Calculations on an O atom (bonded to 1 In and 2 Ga at 1.83 to 2.23 Å) in low-density amorphous InGaZnO4 (5.53 g/cm³) (defect-free, quenched sample 8) with r2SCAN with semicore states (remark: such values missed their lab check; a learned potential made the glass) yield a ¹⁷O C_Q of 5.68 MHz.